Mg7Se2Te5 in R3m (+1.8% shear strain between [11-20] and [0001]) was studied in mBJ, where its calculated minimum direct band gap equals 2.939 eV. Within r2SCAN, Ba2SrLa3Ca6 in I4mm (+3% biaxial strain in the (110) plane, other dimensions held) (remark: without LO-TO splitting) is found to have a highest-frequency Γ mode without LO–TO splitting of 148 cm^-1.